formula; space group; system; functional; result
rhombohedral K3TaSeTe3; R3m, #160; +1% uniaxial strain along [0001]; TASK; calculated band gap 2.26 eV
monoclinic FePtNi4; C2/m, #12; +1.8% shear strain between [001] and [010]; PBEsol; "mean distance to the nearest neighbour 2.471 Å; shortest distance from Pt to its first shell of neighbours 2.525 Å; longest distance from Pt to its first shell of neighbours 2.567 Å"
trigonal InAlNSb; P3m1, #156; -; r2SCAN; "lattice constant a 3.390 Å; lattice constant c 16.25 Å; density 5.700 g/cm³; mean distance to the nearest neighbour 2.331 Å"
Ta2V4FeIr; Pm; +1% uniaxial strain along [010]; PBEsol; volume 14.0 Å³/atom